Computed values

PBEsol predicts that FeIr2Pt in I-4m2 has a density of electronic states g(E) within roughly 0.2 eV on either side of the Fermi level of 1.048 states/eV per atom, a mean carrier speed at the Fermi energy of 3.163 10⁵ m/s, a spin polarization ratio near the Fermi energy of -13.35 %, a Voigt–Reuss–Hill shear modulus of 151.8 GPa, a VRH Young's modulus of 388.3 GPa and a second-order elastic constant C11 of 429.1 GPa.
HSE06 gives the (001) surface of CsLiPbSe2 in C2/m (9.8 Å film) an E_vac − E_VBM of 4.11 eV.